DFT results

interstitial O near the interface of amorphous HfO2 on amorphous In2O3, 6.9 Å into the amorphous In2O3 from interface 1, bonded to 2 O at charge +2, bonded to 4 In at charge -2 by HSE06 (remark: one site in one model; one charge is only metastable; the glass itself may hold the carrier; its depth differs with its charge; this method missed its lab check; includes rebonding) => charge transition level above the a-In2O3 VBM for -1 → 0, at the fixed geometry of the initial charge state 0.10 eV, structural relaxation energy after vertical charging, q = -1 to q = 0 2.50 eV, mass-weighted displacement ΔQ between charge states 0 and -1 21.6 amu^½ Å